DFT results

r2SCAN meta-GGA predicts that cleavage through a sheet of Cr on Mo sites in the (100) plane of Mo (Im-3m) (2.52 Cr per nm² or 1 per 4 primitive cells of the plane, neutral cell, cut between atomic planes 1.58 Å apart) (remark: not checked against measurements; r2SCAN probably overstates the clean faces' magnetism) has an energy per unit cross-sectional area to cleave into two relaxed surfaces of 6.41 J m⁻².
r2SCAN meta-GGA gives cleavage fracture on (111) planes in cubic Pb (Fm3̄m) (cut between atomic planes 2.88 Å apart) (remark: not checked against measurements) a relaxed work of separation W_sep in the 1×1 surface cell (both surfaces combined) of 0.588 J m⁻², an unrelaxed work of separation (both surfaces combined) of 0.662 J m⁻², a peak tensile stress in unrelaxed cleavage of 3.95 GPa, an opening displacement at peak traction of 0.65 Å and a rigid decohesion energy per bond crossing the cleavage plane of 0.15 eV.
r2SCAN meta-GGA predicts that cleavage fracture on (111) planes in cubic HfN (Fm3̄m) (with a stepped cut in a cell of 3.20 × 5.54 Å) (remark: not checked against measurements; r2SCAN probably overstates the clean faces' magnetism) has a relaxed work of separation W_sep for the lowest-energy structure found with r2SCAN (both surfaces combined) of 5.06 J m⁻².
PBEsol on rescaled r²SCAN geometries predicts that cleavage fracture on (001) planes in tetragonal NbAs (I4₁md) (NbAs-type structure, cut between atomic planes 1.97 Å apart, with Nb outermost on one side and As on the other) (remark: not checked against measurements; the clean faces are a reconstruction, which may need heat to form) has a relaxed work of separation W_sep in the 1×1 surface cell (both surfaces combined) of 2.60 J m⁻².
RPBE on rescaled r²SCAN geometries gives cleavage fracture on (101̄0) planes in hexagonal TaN (P6̄m2) (WC-type structure, cut between atomic planes 1.70 Å apart, with N outermost on one side and Ta on the other) (remark: not checked against measurements; the clean faces are a reconstruction, which may need heat to form) a relaxed work of separation W_sep in the 1×1 surface cell (both surfaces combined) of 2.94 J m⁻².
r²SCAN+rVV10 on r²SCAN geometries gives cleavage fracture on (001) planes in orthorhombic Cu₃Sn (Pmmn) (D0a structure, axes b < c < a, cut between atomic planes 1.51 Å apart, with Sn outermost on both sides) (remark: not checked against measurements) a relaxed work of separation W_sep in the 1×1 surface cell (both surfaces combined) of 2.25 J m⁻², an unrelaxed work of separation (both surfaces combined) of 2.32 J m⁻² and a σ_max of the rigid traction–separation curve (estimated at the r²SCAN peak position) of 13.3 GPa.
r²SCAN+rVV10 on r²SCAN geometries predicts that cleavage fracture on (311) planes in cubic CeO₂ (Fm3̄m) (fluorite-type structure, cut between atomic planes 0.82 Å apart, with O outermost on both sides) (remark: not checked against measurements; the clean faces are a reconstruction, which may need heat to form) has a relaxed work of separation W_sep in the 1×1 surface cell (both surfaces combined) of 3.24 J m⁻².
r²SCAN+rVV10 on r²SCAN geometries gives decohesion at a (0001) layer of tungsten atoms substituting for ruthenium in hexagonal Ru (P6₃/mmc) (3.95 W per nm² or 1 per 4 primitive cells of the plane, neutral cell, cut between atomic planes 2.13 Å apart) (remark: not checked against measurements) an energy per unit cross-sectional area to cleave into two relaxed surfaces of 6.66 J m⁻².
r²SCAN+rVV10 on r²SCAN geometries predicts that decohesion at a (100) layer of gallium atoms substituting for copper in cubic Cu (Fm3̄m) (3.92 Ga per nm² or 1 per 4 primitive cells of the plane, neutral cell, cut between atomic planes 1.79 Å apart) (remark: not checked against measurements) has an energy per unit cross-sectional area to cleave into two relaxed surfaces of 3.77 J m⁻².
PBEsol on rescaled r²SCAN geometries predicts that cleavage on the (310) plane of Si (Fd-3m) (a cut that shares one atomic plane's atoms between the two sides) (remark: not checked against measurements; may be of another magnetic state) has a relaxed work of separation W_sep in the 1×1 surface cell (both surfaces combined) of 3.06 J m⁻².
PBEsol on rescaled r²SCAN geometries gives cleavage fracture on (111) planes in cubic CuPd (Pm3̄m) (cut between atomic planes 0.86 Å apart, with Cu outermost on one side and Pd on the other) (remark: not checked against measurements) a relaxed work of separation W_sep in the 1×1 surface cell (both surfaces combined) of 4.11 J m⁻², an unrelaxed work of separation (both surfaces combined) of 4.29 J m⁻² and a σ_max of the rigid traction–separation curve (estimated at the r²SCAN peak position) of 25.5 GPa.
HSE06 on r²SCAN geometries predicts that cleavage along a (101̄0) plane decorated with H interstitials in hexagonal GaN (P6₃mc) (wurtzite structure, 12.09 H per nm² or 2 per primitive cell of the plane, neutral cell, cut between atomic planes 1.84 Å apart, with Ga and N outermost on both sides) (remark: not checked against measurements; the guests shear the closed cell, which makes the changes in the works too low; the guests' form in the crystal is probably only metastable) has an energy per unit cross-sectional area to cleave into two relaxed surfaces of -0.381 J m⁻².
r2SCAN meta-GGA predicts that cleavage fracture on (100) planes in orthorhombic PdSi (Pnma) (MnP-type structure, axes b < a < c, a corrugated cut whose sides interlock by 0.03 Å, with Pd outermost on both sides) (remark: not checked against measurements) has a relaxed work of separation W_sep in the 1×1 surface cell (both surfaces combined) of 3.20 J m⁻².
r²SCAN+rVV10 on rescaled PBEsol geometries predicts that decohesion at a (0001) layer of calcium atoms substituting for cobalt in hexagonal Co (P6₃/mmc) (4.78 Ca per nm² or 1 per 4 primitive cells of the plane, neutral cell, cut between atomic planes 1.98 Å apart) (remark: not checked against measurements) has an energy per unit cross-sectional area to cleave into two relaxed surfaces of 1.866 J m⁻².
PBEsol on rescaled r²SCAN geometries gives cleavage on the (110) plane of ZrN (Fm-3m) (cut between atomic planes 1.62 Å apart, with Zr and N outermost on both sides) (remark: not checked against measurements; may be of another magnetic state) a relaxed work of separation W_sep in the 1×1 surface cell (both surfaces combined) of 5.90 J m⁻², an unrelaxed work of separation (both surfaces combined) of 6.33 J m⁻² and a σ_max of the rigid traction–separation curve (estimated at the r²SCAN peak position) of 42.0 GPa.
r²SCAN+rVV10 on r²SCAN geometries predicts that cleavage fracture on (100) planes in cubic AlSb (F4̄3m) (cut between atomic planes 1.54 Å apart, with Al outermost on one side and Sb on the other) (remark: not checked against measurements; the clean faces are a reconstruction, which may need heat to form; may depend on the slab's thickness) has a relaxed work of separation W_sep in the 1×1 surface cell (both surfaces combined) of 3.02 J m⁻².
r2SCAN meta-GGA gives cleavage fracture on (211) planes in cubic Nb (Im3̄m) (cut between atomic planes 1.35 Å apart) (remark: not checked against measurements; r2SCAN probably overstates the clean faces' magnetism) a relaxed work of separation W_sep in the 1×1 surface cell (both surfaces combined) of 5.05 J m⁻², an unrelaxed work of separation (both surfaces combined) of 5.32 J m⁻², a peak tensile stress in unrelaxed cleavage of 27.6 GPa, an opening displacement at peak traction of 0.8 Å and a rigid decohesion energy per bond crossing the cleavage plane of 0.56 eV.
PBEsol on rescaled r²SCAN geometries predicts that cleavage fracture on (100) planes in cubic InAs (F4̄3m) (cut between atomic planes 1.53 Å apart, with In outermost on one side and As on the other) (remark: not checked against measurements; may be of another magnetic state; the clean faces are a reconstruction, which may need heat to form; may depend on the slab's thickness) has a relaxed work of separation W_sep in the 1×1 surface cell (both surfaces combined) of 2.29 J m⁻².
HSE06 on r²SCAN geometries gives cleavage fracture on (011̄1) planes in trigonal SiO₂ (P3₁21) (α-quartz structure, cut between atomic planes 0.94 Å apart, with O outermost on both sides) (remark: not checked against measurements; the slab may have begun to change phase, so it may depend on the thickness; the clean faces are a reconstruction, which may need heat to form; may depend on the slab's thickness; the indices depend on the axes' setting, which may be turned 180° about c from the usual one) a relaxed work of separation W_sep in the 1×1 surface cell (both surfaces combined) of 2.26 J m⁻².
PBEsol on rescaled r²SCAN geometries gives cleavage fracture on (110) planes in cubic BeTe (F4̄3m) (cut between atomic planes 2.00 Å apart, with Be and Te outermost on both sides) (remark: not checked against measurements) a relaxed work of separation W_sep in the 1×1 surface cell (both surfaces combined) of 1.055 J m⁻², an unrelaxed work of separation (both surfaces combined) of 1.779 J m⁻² and a σ_max of the rigid traction–separation curve (estimated at the r²SCAN peak position) of 12.5 GPa.
r²SCAN+rVV10 on r²SCAN geometries predicts that cleavage fracture on (110) planes in orthorhombic NiSi (Pnma) (MnP-type structure, axes b < a < c, a corrugated cut whose sides interlock by 0.40 Å, with Si outermost on both sides) (remark: not checked against measurements) has a relaxed work of separation W_sep in the 1×1 surface cell (both surfaces combined) of 4.34 J m⁻².
r²SCAN+rVV10 on r²SCAN geometries predicts that decohesion at a (111) layer of germanium atoms substituting for iridium in cubic Ir (Fm3̄m) (3.91 Ge per nm² or 1 per 4 primitive cells of the plane, neutral cell, cut between atomic planes 2.22 Å apart) (remark: not checked against measurements) has an energy per unit cross-sectional area to cleave into two relaxed surfaces of 5.17 J m⁻².
PBEsol on rescaled r²SCAN geometries predicts that cleavage fracture on (100) planes in orthorhombic ZrSi₂ (Cmcm) (C49 structure, axes c < a < b, a cut that shares one atomic plane's atoms between the two sides, with 1 Zr and 1 Si per cell outermost on one side and 1 Zr and 3 Si per cell on the other) (remark: not checked against measurements; may be of another magnetic state) has a relaxed work of separation W_sep in the 1×1 surface cell (both surfaces combined) of 4.15 J m⁻².
r²SCAN+rVV10 on r²SCAN geometries gives cleavage on the (111) plane of PbTe (Fm-3m) (with a stepped cut in a cell of 4.62 × 8.00 Å) (remark: not checked against measurements; may depend on the slab's thickness) a relaxed work of separation W_sep for the lowest-energy structure found with r2SCAN (both surfaces combined) of 0.936 J m⁻².
r²SCAN+rVV10 on r²SCAN geometries gives cleavage on the (0001) plane of TiB2 (P6/mmm) (AlB2-type structure, cut between atomic planes 1.61 Å apart, with Ti outermost on one side and B on the other) (remark: not checked against measurements; r2SCAN probably overstates the clean faces' magnetism) a relaxed work of separation W_sep in the 1×1 surface cell (both surfaces combined) of 9.12 J m⁻², an unrelaxed work of separation (both surfaces combined) of 9.32 J m⁻² and a σ_max of the rigid traction–separation curve (estimated at the r²SCAN peak position) of 54.9 GPa.